DFT results

Calculations on a two-dimensional (2D) nanosheet of ordered Hf₀.₄Zr₀.₆S₂ with PBE yield an ionization potential of 6.44 eV.